DFT results

formula; symmetry; theory; resistivity from phonons at 300 K (in the basal plane) [μΩ cm]; resistivity from phonons at 300 K (along c) [μΩ cm]; electron-phonon coupling constant λ; electrons' mean free path at 300 K [nm]
intermetallic LuAu₂; I4/mmm; r2SCAN meta-GGA; 8.966; 7.190; 0.184; 19.80